Calculated properties

Formula & Symmetry & System & Method & Work function Φ [eV] & expt. \\
\hline
(202̄3) hexagonal VN surface & P6₃/mmc & - & r²SCAN & 3.96 & VN (Fm-3m): work function 2.75 eV (thermionic emission) \\
(100) monoclinic Ge₂TeSe surface & C2/m & - & r2SCAN+rVV10 & 4.22 & - \\
(211) cubic Rh₂Bi surface & Fm3̄m & - & r²SCAN & 4.11 & - \\
Hf2TiOs2Au2 & I4/mmm & (001) surface & r²SCAN & 4.45 & - \\
(110) tetragonal TiFeSb surface & P4₂/mmc & - & r²SCAN & 3.67 & - \\
Li4CoNi2CuSn4 & P21/m & (10-2) surface & r²SCAN & 3.37 & - \\
(31̄2̄4) rhombohedral NaLa₇Zr₆N₁₄ surface & R3̄ & - & r²SCAN & 1.66 & - \\
(011̄2) rhombohedral YHfPd₆ surface & R3̄m & - & r²SCAN & 4.35 & - \\